DFT results

Calculations on Hf$_2$ZrTaN$_4$ [No. 119] with r2SCAN yield a N(E) within ~0.2 eV of E$_F$ of 0.348 states/eV per atom, a Hill-averaged shear modulus G$_H$ of 158.3 GPa, an isotropic Young's modulus in the Voigt–Reuss–Hill (VRH) scheme of 402.4 GPa, an elastic stiffness c11 of 637.6 GPa, an elastic stiffness c12 of 121.3 GPa and an elastic stiffness c13 of 120.3 GPa.
With rVV10, we obtain for ScPt [No. 221] (lattice parameters set to ScCu values) a N(E) within ~0.2 eV of E$_F$ of 0.648 states/eV per atom, a directionally averaged bare plasma frequency of 7.256 eV and a ⟨ρλ⟩ (orientational average) of 7.105 10⁻¹⁶ Ω m².
Calculations on RuIr [P-3m1] with LDA yield a N(E) within ~0.2 eV of E$_F$ of 0.826 states/eV per atom and an avg. Fermi velocity v$_F$ of 5.512 10⁵ m/s.
With RPBE, we obtain for AlGa$_2$ [No. 225] (remark: doubtful) a N(E) within ~0.2 eV of E$_F$ of 0.456 states/eV per atom and an avg. Fermi velocity v$_F$ of 11.84 10⁵ m/s.
Calculations on IrCuGa$_2$ [No. 123] (lattice parameters set to IrCuAl$_2$ values) with r2SCAN+SOC yield a N(E) within ~0.2 eV of E$_F$ of 0.319 states/eV per atom and an avg. Fermi velocity v$_F$ of 5.408 10⁵ m/s.
Calculations on blue gold (AuIn$_2$) (ε_[110] = -1%, uniaxial) with PBEsol yield a N(E) within ~0.2 eV of E$_F$ of 0.347 states/eV per atom, an avg. Fermi velocity v$_F$ of 11.34 10⁵ m/s, a directionally averaged bare plasma frequency of 7.394 eV, a ⟨ρλ⟩ (orientational average) of 11.08 10⁻¹⁶ Ω m², an energy relative to the unstrained structure of 0.414 meV per atom and a σ$_{uniaxial}$ (tensile > 0) of -0.621 GPa.
With r2SCAN, we obtain for AgAl [P3m1] a N(E) within ~0.2 eV of E$_F$ of 0.245 states/eV per atom, an avg. Fermi velocity v$_F$ of 8.917 10⁵ m/s, a directionally averaged bare plasma frequency of 6.651 eV, a Drude ħω_p (ab-plane component) of 6.824 eV, a Drude plasma energy ħω_p along the c axis of 6.290 eV and a ⟨ρλ⟩ (orientational average) of 12.41 10⁻¹⁶ Ω m².
With PBE, we obtain for LaIr$_2$Si$_2$ [No. 139] a N(E) within ~0.2 eV of E$_F$ of 0.385 states/eV per atom.